First-principles data

Task: estimate the rev-vdW-DF2 result for the reaction Ru(C2H5)Cp(CO)2* → Ru(C2H4)Cp(CO)2* + H* on Ru(0001) precovered with 1.3 (Cp) per nm² (1.59 nm² cell) (remark: this method missed its lab check on clean surfaces' barriers).
Answer: forward barrier Ea,fwd, referenced to the adsorbed reactant 0.75 eV, transition-state energy relative to the gas-phase reactant -1.99 eV and ΔEa,app (covered − clean), with gas-phase reference states 0.12 eV

Task: estimate the RPBE//rev-vdW-DF2 result for the dissociation of adsorbed MoOF into adsorbed MoF and O on C-precovered Mo(110) (8.9 C atoms per nm²) (1.12 nm² cell) (remark: the surface itself rearranges; the layer rearranges into a higher form than its reference, and a lower one may exist; an adsorbed state may be short-lived; the layer has a lower arrangement that the search missed; may include a further rebuilding of the surface; the top lies below the separated reactants or products).
Answer: forward barrier Ea,fwd, referenced to the adsorbed reactant -0.02 eV